Calculated properties

Calculations on ordered Bi2Te0.75S2.25 (Pm, monoclinic) with PET-OMAD-S+D3(BJ) (machine-learned potential) (remark: doubtful: the cell and its end members may not have kept one structure) yield an energy of mixing from Bi2S3 and Bi2Te3 in the Pnma structure of 25.44 meV/atom.